| crystal | space group | case | functional | remark | result |
|---|---|---|---|---|---|
| Si2N2O | Cmc21 | Al on Si's site, in its lowest form at each charge | HSE06 | not checked against measurements | V_rel (q = 0) 6.5 Å^3 |
| In-substituted wurtzite Al₀.₇₅Sc₀.₂₅N (8.33% cation-site substitution) | - | stress-free, one quasi-random Al32Sc12In4N48 cell, uniform polarization reversal through the layered hexagonal structure | HSE06 on r2SCAN+rVV10 geometries | not checked against measurements | transition-state energy for polarization switching, relative to the initial polar state 150.2 meV per formula unit |
| carbon segregated at the Ru(0001)∥Si-terminated 3C-SiC(111) coincidence interface | - | one solute atom per 0.76 nm², matched at 4:3 surface cells, rotated by 30°, SiC strained by 1.4% and 1.4% | r2SCAN | not checked against measurements; an idealized interface, with no sites tried inside the SiC | free-surface segregation energy from an interstitial site in bulk Ru (negative if bound), solute on the Ru fracture surface -1.72 eV |
| single gas-phase pair of neutral F and Co atoms | - | lowest electronic state found | scalar-relativistic r2SCAN | - | splitting between the two lowest-energy electron configurations found (R = 0.2 Å) 0.43 eV; splitting between the two lowest-energy electron configurations found (R = 0.25 Å) 0.91 eV; splitting between the two lowest-energy electron configurations found (R = 0.35 Å) 0.65 eV; splitting between the two lowest-energy electron configurations found (R = 0.5 Å) 0.81 eV; splitting between the two lowest-energy electron configurations found (R = 0.6 Å) 0.26 eV; splitting between the two lowest-energy electron configurations found (R = 0.7 Å) 0.01 eV |
| a-InGaO (In:Ga = 2:1) | - | O atom (neighbours Ga at 1.91 Å (which has 4 O), Ga at 1.97 Å (5 O), In at 2.23 Å (5 O), In at 2.26 Å (5 O); 2.9 Å from the defect) at an O vacancy (charge +2; the missing O was bonded to 2 In and 1 Ga; nearest metals Ga at 1.8 Å, In at 2.5 Å, In at 2.6 Å, In at 2.9 Å and In at 3.4 Å) | LAK on r2SCAN geometries | such values missed their lab check; a learned potential made the glass; includes a lasting rearrangement of the glass | electric quadrupole coupling constant C_Q of the O-17 nucleus -2.98 MHz; η (EFG) 0.20 |
| amorphous SiO₂ bearing 4.1 OH groups per square nanometer | - | C atom (in C4H12N, which has no bond to the surface; bonded to 3 H and C; 2.0 Å below the adsorbate-free surface's top heavy atom) of reacted HNEt2 (turned into C4H12N (with H from the slab, with no bond to the surface)), coverage 0.69 per nm² | HSE06 ΔSCF on r2SCAN+rVV10 geometries | not checked against measurements; one small patch, and a learned potential made the glass; the surface is metastable, as it has a lower form; other products may be lower | core-level C 1s binding-energy shift (relative to C bonded to 3 H and C in gaseous HNEt2) -0.14 eV |
| gaseous PCl(NEtMe) | - | name: chloro(ethylmethylamido)phosphorus | ωB97M-V//ωB97X-D3(BJ) | not checked against measurements | electron affinity E(optimized neutral) − E(optimized anion) 1.27 eV |
| Cu at the Rh/β-Si₃N₄ coincidence phase boundary, (111) plane of Rh against (0001) plane of β-Si₃N₄ | - | one solute atom per 1.56 nm², matched at 25:3 surface cells, rotated by 30°, Si3N4 strained by 2% and 2% | PBEsol | the same calculation in r2SCAN missed its lab check; an idealized interface, with no sites tried inside the Si3N4; includes a transfer of charge that parted faces wouldn't have | Rice-Wang change in work of separation per solute atom, solute on the Si₃N₄ fracture surface (negative if embrittling) 0.75 eV |
| otherwise H-terminated Ge(001)-(2×1) | - | reaction SiH2* → Si* + H2(g) (elimination from an adsorbed fragment; the group's H leaves with one of its own H atoms) bridging neighbouring atoms of two dimers in one row (Ge and Ge), 2.56 nm² cell | HSE06-D3(BJ)//r2SCAN+rVV10 | not checked against measurements | activation energy Ea 1.99 eV; activation energy of the reverse reaction starting from the adsorbed products 0.76 eV |
| anatase TiO₂ (101) (bulk I41/amd, free-standing slab, 4 cation layers) | - | 2×1 cell, with 2 × (O replaced by NH) on each face per 39 Å² cell | r2SCAN on r2SCAN+rVV10 geometries | not checked against measurements; sensitive to the arrangement of H | magnitude of the vacuum potential step across the slab 0.01 eV |
| a-InZnO (In:Zn = 2:1) | - | O atom (bonded to 2 In and 2 Zn; 3.39 Å from the defect) at an O vacancy (charge 0; the missing O was bonded to 3 In; nearest metals In at 1.4 Å, In at 2.1 Å, In at 2.4 Å, In at 3.3 Å and In at 3.3 Å) | LAK on r2SCAN geometries | such values missed their lab check; a learned potential made the glass | electric quadrupole coupling constant C_Q of the O-17 nucleus 2.37 MHz |
| Hf₀.₂₅Zr₀.₇₅O₂ in the monoclinic P21/c structure with 3.12% O-site vacancies, uncompensated | - | stress-free, one quasi-random Zr24Hf8O62 cell | r2SCAN+rVV10 | - | average Bader charge per Hf atom 2.72 e; average Bader charge per Zr atom 2.58 e; average Bader charge per O atom -1.35 e |